Within DD-PBE0 on HSE06 geometries, the Mg_Hf–C_O center in HfO2 [Pca21, no. 29] (charge state +1, total spin 1/2, O site with CN = 3 (avg. O–Hf 2.10 Å), point group ≈ C1) (remark: the electron may be partly the host's own) is found to have a spin population summed over all C atoms of 0.57 electrons, a spin population summed over all Hf atoms of 0.11 electrons, a spin population summed over all Mg atoms of 0.02 electrons and a spin population summed over all O atoms of 0.30 electrons.

Within PBEsol on HSE06 geometries, the Ti_Si–Sc_Si center in 4H-SiC [P63mc, no. 186] (4H, q = 0, S = 1/2, Si(k)–Si(k) sites, approx. C1 symmetry) is found to have a spin population summed over all C atoms of 0.85 electrons, a spin population summed over all Sc atoms of 0.08 electrons, a spin population summed over all Si atoms of 0.07 electrons and a spin population summed over all Ti atoms of 0.00 electrons.

Within PBEsol on HSE06 geometries, S_C in C [Fd-3m, no. 227] (charge state +1, total spin 1/2, approximate point group C3v) is found to have a spin population summed over all C atoms of 0.67 electrons and a spin population summed over all S atoms of 0.34 electrons.